Simulation summary

Crystal & Space group & Theory & Optical reflectivity R at 450 nm [%] & Optical reflectivity R at 550 nm [%] & Optical reflectivity R at 633 nm [%] & Optical reflectivity R at 650 nm [%] \\
\hline
Ir$_{3}$Nb$_{4}$Ru & Pmmm, orthorhombic & r2SCAN & 62 & 60 & 54 & 53 \\